Computed values

We ran DFT (LDA) on hafnium-doped wurtzite AlN (6.25% of the cation sites) with 2.08% compensating cation vacancies ((0001) thin film, 0% epitaxial strain, one Al$_{44}$Hf$_{3}$N$_{48}$ SQS supercell, lowest unconstrained path found for ferroelectric switching of 48 f.u.) (remark: not checked against measurements) and found that its activation barrier for ferroelectric switching is 81.7 meV per formula unit. We ran r²SCAN+rVV10 on wurtzite GaN with 8.33% In on the cation sublattice ((0001) thin film, +2% epitaxial strain, one Ga$_{44}$In$_{4}$N$_{48}$ SQS supercell, lowest unconstrained path found for ferroelectric switching of 48 f.u.) (remark: not checked against measurements) and found that its activation barrier for ferroelectric switching is 106.7 meV per formula unit. When polar orthorhombic (Pca21) Hf0.5Zr0.5O2 with Sc on 12.5% of the cation sites and compensating vacancies on 3.12% of the O sites ((111) film at +2% biaxial strain, one quasi-random Hf14Zr14Sc4O62 cell, uniform polarization reversal with the polar and spacer layers swapping roles) is calculated with HSE06 on r²SCAN+rVV10 geometries (remark: not checked against measurements; the polar phase is strongly distorted), the activation barrier for ferroelectric switching is 21.9 meV per formula unit. We ran DFT (LDA) on polar Pca2₁ HfO$_{2}$ containing La on 6.25% of cation sites together with compensating O-site vacancies on 1.56% of O sites (uniform cation-plane-crossing switching path through Pbcm (oxygen crosses), (111) film, ε$_{biax}$ = +1%, one quasirandom Hf$_{30}$La$_{2}$O$_{63}$ cell) (remark: not checked against measurements) and found that its activation barrier for ferroelectric switching is 155.2 meV per formula unit, its energy difference between the reversed and initial states at fixed dopant positions is 1.9 meV per formula unit and its half of the polarisation reversal 2P_s along the c-axis is 67.4 μC/cm². When wurtzite-type AlN with magnesium substituted on 8.33% and zirconium on 8.33% of the cation sites ((0001) thin film, +1% epitaxial strain, one Al$_{40}$Mg$_{4}$Zr$_{4}$N$_{48}$ SQS supercell, lowest unconstrained path found for ferroelectric switching of 48 f.u.) is calculated with DFT-r2SCAN (remark: not checked against measurements), the activation barrier for ferroelectric switching is 73.0 meV per formula unit. We ran HSE06 on r²SCAN+rVV10 geometries on ferroelectric orthorhombic Hf$_{0.5}$Zr$_{0.5}$O$_{2}$ (space group Pca21) with 1.56% of the anion sites occupied by Se (unstressed, a single quasi-random Hf$_{16}$Zr$_{16}$O$_{63}$Se supercell, uniform P reversal in which polar and spacer layers trade places) (remark: not checked against measurements; may be too low, as this method's own top may lie elsewhere; another path to the same state is lower) and found that its activation barrier for ferroelectric switching is 46.1 meV per formula unit. We ran DFT-r2SCAN on polar Pca2₁ HfO$_{2}$ containing Eu on 12.5% of cation sites together with compensating O-site vacancies on 3.12% of O sites (fully relaxed, one Hf$_{28}$Eu$_{4}$O$_{62}$ SQS, uniform shift-across (SA) switching path through Pbcm, O passing through the cation planes) (remark: not checked against measurements) and found that its activation barrier for ferroelectric switching is 186.2 meV per formula unit, its energy difference between the reversed and initial states at fixed dopant positions is 28.0 meV per formula unit and its half of the polarisation reversal 2P_s along the c-axis is 69.8 μC/cm². When polar orthorhombic ZrO$_{2}$ (space group Pca2_1) with 6.25% of the cations replaced by Sc and 6.25% by V (cell relaxed to zero stress, single Zr$_{28}$Sc$_{2}$V$_{2}$O$_{64}$ SQS, lowest-energy polarization inversion path found with no imposed uniformity, 32 f.u.) is calculated with DFT-PBEsol (remark: not checked against measurements), the activation barrier for ferroelectric switching is 8.4 meV per formula unit. When HfO$_{2}$ in the polar orthorhombic (Pca2₁) phase with anion-site N (3.12%) and compensating vacancies on 1.56% of the O sites ((111) film, biaxial strain of -2%, Hf$_{32}$O$_{61}$N$_{2}$ cell, homogeneous reversal via Pbcm in which oxygen passes through the cation planes) is calculated with r²SCAN+rVV10 (remark: not checked against measurements), the activation barrier for ferroelectric switching is 170.2 meV per formula unit, the energy difference between the reversed and initial states at fixed dopant positions is 25.9 meV per formula unit, the half of the polarisation reversal 2P_s along the c-axis is 66.5 μC/cm² and the out-of-plane spontaneous polarisation is 39.7 μC/cm². We ran DFT (LDA) on wurtzite ZnO with Al on 12.5% of the cation sites and compensating vacancies on 6.25% of the cation sites (stress-free, one quasi-random Zn39Al6O48 cell, uniform polarization reversal through the layered hexagonal structure) (remark: not checked against measurements) and found that its activation barrier for ferroelectric switching is 64.6 meV per formula unit and its energy difference between the reversed and initial states at fixed dopant positions is -4.0 meV per formula unit. We ran DFT-PBEsol on polar Pca2₁ HfO$_{2}$ containing Gd on 6.25% of cation sites together with compensating O-site vacancies on 1.56% of O sites (film orientation (111), biaxial strain 0%, one Hf$_{30}$Gd$_{2}$O$_{63}$ SQS, switching path: uniform, via tetragonal) (remark: not checked against measurements; the tetragonal structure is distorted) and found that its activation barrier for ferroelectric switching is 55.2 meV per formula unit, its energy difference between the reversed and initial states at fixed dopant positions is 20.9 meV per formula unit and its half of the polarisation reversal 2P_s along the c-axis is 49.4 μC/cm². When silicon-doped wurtzite Al$_{0.75}$Sc$_{0.25}$N (6.25% of the cation sites) with 2.08% compensating cation vacancies ((0001) thin film, +1% epitaxial strain, one Al$_{32}$Sc$_{12}$Si$_{3}$N$_{48}$ SQS supercell, lowest unconstrained path found for ferroelectric switching of 48 f.u.) is calculated with DFT (LDA) (remark: not checked against measurements), the activation barrier for ferroelectric switching is 61.5 meV per formula unit. We ran DFT-PBEsol on wurtzite-type GaN with beryllium substituted on 16.7% and zirconium on 16.7% of the cation sites (cell relaxed to zero stress, single Ga$_{32}$Be$_{8}$Zr$_{8}$N$_{48}$ SQS, lowest-energy polarization inversion path found with no imposed uniformity, 48 f.u.) (remark: not checked against measurements) and found that its activation barrier for ferroelectric switching is 71.6 meV per formula unit. When polar orthorhombic (space group No. 29) ZrO$_{2}$ with Mg on 3.12% of cation sites, compensating V_O on 1.56% and uncompensated V_O on 3.12% of O sites (fully relaxed, one Zr$_{31}$MgO$_{61}$ SQS, uniform shift-across (SA) switching path through Pbcm, O passing through the cation planes) is calculated with HSE06 on r²SCAN+rVV10 geometries (remark: not checked against measurements), the activation barrier for ferroelectric switching is 152.2 meV per formula unit. When polar orthorhombic (Pca21) HfO2 with N on 1.56% of the anion sites and H on 1.56% of the anion sites (stress-free, Hf32O62NH cell, lowest unconstrained path found for polarization reversal in 32 formula units) is calculated with DFT-PBEsol (remark: not checked against measurements), the activation barrier for ferroelectric switching is 54.2 meV per formula unit. We ran r²SCAN+rVV10 on wurtzite-type ZnO with lithium substituted on 25% and aluminum on 25% of the cation sites (cell relaxed to zero stress, single Zn$_{24}$Li$_{12}$Al$_{12}$O$_{48}$ SQS, lowest-energy polarization inversion path found with no imposed uniformity, 48 f.u.) (remark: not checked against measurements) and found that its activation barrier for ferroelectric switching is 37.5 meV per formula unit. When wurtzite-type GaN with strontium substituted on 8.33% and hafnium on 8.33% of the cation sites (cell relaxed to zero stress, single Ga$_{40}$Sr$_{4}$Hf$_{4}$N$_{48}$ SQS, lowest-energy polarization inversion path found with no imposed uniformity, 48 f.u.) is calculated with DFT (LDA) (remark: not checked against measurements), the activation barrier for ferroelectric switching is 86.2 meV per formula unit. We ran HSE06 on r²SCAN+rVV10 geometries on polar orthorhombic (Pca21) ZrO$_{2}$ with Ti on 12.5% of the cation sites ((111) thin film, 0% epitaxial strain, one Zr$_{28}$Ti$_{4}$O$_{64}$ SQS supercell, lowest unconstrained path found for ferroelectric switching of 32 f.u.) (remark: not checked against measurements) and found that its activation barrier for ferroelectric switching is 7.7 meV per formula unit. When wurtzite AlN with 4.17% of the anions replaced by P (no applied stress, Al$_{48}$P$_{2}$N$_{46}$ supercell, polarization reversed uniformly by way of the layered hexagonal phase) is calculated with HSE06 on r²SCAN+rVV10 geometries (remark: not checked against measurements), the activation barrier for ferroelectric switching is 291.1 meV per formula unit. When wurtzite Al0.75Sc0.25N with Hf on 4.17% of the cation sites and C on 4.17% of the anion sites (stress-free, one quasi-random Al34Sc12Hf2C2N46 cell, lowest unconstrained path found for polarization reversal in 48 formula units) is calculated with DFT-PBEsol (remark: not checked against measurements), the activation barrier for ferroelectric switching is 57.7 meV per formula unit. When polar orthorhombic (Pca21) HfO2 with Ti on 6.25% of the cation sites ((001) film at 0% biaxial strain, one quasi-random Hf30Ti2O64 cell, lowest unconstrained path found for polarization reversal in 32 formula units) is calculated with DFT-PBEsol (remark: not checked against measurements), the activation barrier for ferroelectric switching is 32.4 meV per formula unit. We ran DFT-PBEsol on polar orthorhombic (Pca21) Hf0.5Zr0.5O2 with Ti on 12.5% of the cation sites ((111) film at 0% biaxial strain, one quasi-random Hf14Zr14Ti4O64 cell, uniform polarization reversal with oxygen crossing the cation planes, through Pbcm) (remark: not checked against measurements) and found that its activation barrier for ferroelectric switching is 121.8 meV per formula unit, its energy difference between the reversed and initial states at fixed dopant positions is 0.5 meV per formula unit and its half of the polarisation reversal 2P_s along the c-axis is 69.2 μC/cm². We ran DFT (LDA) on polar Pca2₁ HfO$_{2}$ containing Ca on 6.25% of cation sites together with compensating O-site vacancies on 3.12% of O sites (uniform cation-plane-crossing switching path through Pbcm (oxygen crosses), (111) film, ε$_{biax}$ = +2%, one quasirandom Hf$_{30}$Ca$_{2}$O$_{62}$ cell) (remark: not checked against measurements) and found that its activation barrier for ferroelectric switching is 159.4 meV per formula unit, its energy difference between the reversed and initial states at fixed dopant positions is -1.1 meV per formula unit and its half of the polarisation reversal 2P_s along the c-axis is 67.3 μC/cm². When wurtzite-type AlN with magnesium substituted on 16.7% and silicon on 16.7% of the cation sites ((0001) thin film, -1% epitaxial strain, one Al$_{32}$Mg$_{8}$Si$_{8}$N$_{48}$ SQS supercell, lowest unconstrained path found for ferroelectric switching of 48 f.u.) is calculated with DFT-PBEsol (remark: not checked against measurements), the activation barrier for ferroelectric switching is 86.7 meV per formula unit. We ran r²SCAN+rVV10 on polar orthorhombic HfO$_{2}$ (space group Pca2_1) with 6.25% of the cations replaced by Al and 6.25% by Nb ((001)-oriented film at -2% epitaxial strain, biaxial, one Hf$_{28}$Al$_{2}$Nb$_{2}$O$_{64}$ special quasirandom structure, uniform switching in which polar layers become spacers and vice versa) (remark: not checked against measurements) and found that its activation barrier for ferroelectric switching is 87.8 meV per formula unit, its energy difference between the reversed and initial states at fixed dopant positions is 9.3 meV per formula unit and its half of the polarisation reversal 2P_s along the c-axis is 57.4 μC/cm². When polar Pca2₁ HfO$_{2}$ containing Sc on 12.5% of cation sites together with compensating O-site vacancies on 3.12% of O sites (uniform cation-plane-crossing switching path through Pbcm (oxygen crosses), (001) film, ε$_{biax}$ = 0%, one quasirandom Hf$_{28}$Sc$_{4}$O$_{62}$ cell) is calculated with DFT (LDA) (remark: not checked against measurements), the activation barrier for ferroelectric switching is 156.3 meV per formula unit, the energy difference between the reversed and initial states at fixed dopant positions is 6.7 meV per formula unit and the half of the polarisation reversal 2P_s along the c-axis is 70.1 μC/cm². When wurtzite AlN with Si on 6.25% of the cation sites and compensating vacancies on 2.08% of the cation sites ((0001) film at -3% biaxial strain, one quasi-random Al44Si3N48 cell, uniform polarization reversal through the layered hexagonal structure) is calculated with HSE06 on r²SCAN+rVV10 geometries (remark: not checked against measurements), the activation barrier for ferroelectric switching is 633.1 meV per formula unit. When wurtzite AlN with O on 6.25% of the anion sites and compensating vacancies on 2.08% of the cation sites ((0001) film at -3% biaxial strain, Al47N45O3 cell, uniform polarization reversal through the layered hexagonal structure) is calculated with DFT (LDA) (remark: not checked against measurements), the activation barrier for ferroelectric switching is 629.9 meV per formula unit and the energy difference between the reversed and initial states at fixed dopant positions is 0.0 meV per formula unit. We ran r²SCAN+rVV10 on polar Pca2₁ Hf$_{0.5}$Zr$_{0.5}$O$_{2}$ containing Ba on 3.12% of cation sites together with compensating O-site vacancies on 1.56% of O sites (uniform cation-plane-crossing switching path through Pbcm (oxygen crosses), (111) film, ε$_{biax}$ = -3%, one quasirandom Zr$_{16}$Hf$_{15}$BaO$_{63}$ cell) (remark: not checked against measurements) and found that its activation barrier for ferroelectric switching is 110.4 meV per formula unit, its energy difference between the reversed and initial states at fixed dopant positions is -8.8 meV per formula unit, its half of the polarisation reversal 2P_s along the c-axis is 60.4 μC/cm² and its out-of-plane spontaneous polarisation is 36.4 μC/cm². When wurtzite GaN with 2.08% of the anions replaced by P (no applied stress, Ga$_{48}$PN$_{47}$ supercell, polarity inversion in 48 f.u. via the lowest-energy unconstrained route found) is calculated with r²SCAN+rVV10 (remark: not checked against measurements), the activation barrier for ferroelectric switching is 117.0 meV per formula unit. When polar Pca2₁ ZrO$_{2}$ containing Ga on 6.25% of cation sites together with compensating O-site vacancies on 1.56% of O sites ((001) thin film, +2% epitaxial strain, one Zr$_{30}$Ga$_{2}$O$_{63}$ SQS supercell, lowest unconstrained path found for ferroelectric switching of 32 f.u.) is calculated with DFT-PBEsol (remark: not checked against measurements), the activation barrier for ferroelectric switching is 41.5 meV per formula unit. We ran r²SCAN+rVV10 on polar Pca2₁ Hf$_{0.5}$Zr$_{0.5}$O$_{2}$ containing Sr on 3.12% of cation sites together with compensating O-site vacancies on 1.56% of O sites ((111) thin film, -3% epitaxial strain, one Zr$_{16}$Hf$_{15}$SrO$_{63}$ SQS supercell, lowest unconstrained path found for ferroelectric switching of 32 f.u.) (remark: not checked against measurements) and found that its activation barrier for ferroelectric switching is 22.3 meV per formula unit.